Calculated properties

Formula  Space group  System  Method  Remark  Result
Bi3InSe3Te3  R3m  -  rVV10  doubtful: the gap is so narrow that the bands may be inverted  harmonic average of the effective mass of holes over crystal directions 0.304 m_0
ordered Mg$_{0.25}$Cd$_{0.75}$  Pm$\bar{3}$m  in the MgIn$_3$ lattice  vdW-DF3-opt2  -  mean density of states in a window of roughly ±0.2 eV centred on E$_F$ 0.408 states/eV per atom; average electron speed at the Fermi level 12.33 10⁵ m/s
GaAl2BP4  Pmm2  at 4.5 GPa  RS-DDH  -  theoretical band-gap energy 1.5 eV
PbCd2Se3  Imm2  -  MS1  -  electron effective mass 0.38 m_0
CaH2  Fm-3m  -  TPSS  -  theoretical smallest direct gap 3.387 eV
In$_2$GaAlAs$_3$P  Cm  -  HSE06  without LO-TO splitting  highest optical phonon frequency at Γ 355 cm^-1
L12 PtCu$_3$  -  under biaxial strain of +2.4% in the (001) plane, other dimensions fixed  HSE06  without LO-TO splitting  highest optical phonon frequency at Γ 201 cm^-1
Mg$_2$Ir$_3$Zn$_3$  Amm2  -  PET-MAD-S 1.6 (machine-learned potential)  -  bulk modulus 147 GPa
YTiRu$_2$  P4/mmm  -  HSE06  -  ΔE$_f$ -0.7 eV atom⁻¹
TaNi  P2$_1$/m  -  PBEsol+DMFT  -  maximum long-time d-shell magnetic moment in the paramagnetic phase 0.089 Bohr magnetons; largest unscreened (instantaneous) d-shell local moment 1.065 Bohr magnetons; quasiparticle mass enhancement 1.161
Ag$_2$Al$_7$  P$\bar{3}$1m  -  PBEsol  doubtful  mean density of states in a window of roughly ±0.2 eV centred on E$_F$ 0.311 states/eV per atom
rock-salt NaBr  Fm-3m  +2.25% shear strain between [110] and [001]  PBEsol  -  lowest optical phonon frequency at Γ (imaginary shown as negative) 137.1 cm^-1
Ta$_2$FeZn$_3$  R$\bar{3}$m  -  PBEsol  not the ground state  magnetic moment per atom 0.0 μ_B/atom
LiBSiO$_4$  I$\bar{4}$  -  G0W0+BSE  -  binding energy of the first direct exciton 1.196 eV; energy of the lowest optically active exciton 9.463 eV; 589 nm refractive index with excitonic contributions included 1.609
BeMg3Se4  I-42m  -  PBEsol  -  ε$_s$ 8
ScZn$_2$  P$\bar{6}$2m  -  SevenNet-0 (machine-learned potential)  doubtful: it relaxed to a cell whose proportions differ from the given one's by over 8%  Hill-averaged shear modulus G$_H$ 19.70 GPa; isotropic Young's modulus in the Voigt–Reuss–Hill (VRH) scheme 54.56 GPa; single-crystal elastic constant C11 108.8 GPa; single-crystal elastic constant C12 68.69 GPa; single-crystal elastic constant C13 68.23 GPa; single-crystal elastic constant C33 88.20 GPa